DFT results

Compound	Case	Method	Remark	Lowest harmonic frequency in the band [1/cm]	Highest harmonic frequency in the band [1/cm]	ω_harm for an E-field along the surface normal [1/cm]	ω_harm (E ∥ surface) [1/cm]
otherwise H-covered Si(001)-2×1	band of the antisymmetric deformation of SiH3 bonded to Ge (4 modes per cell) at the reacting site after the step Si2H6(g) → SiH3* + SiH3* (at neighbouring atoms of two dimers in one row (bare Ge and bare Ge)), 2.4 nm² cell	r2SCAN+rVV10	the product may have lower forms	931	943	943	935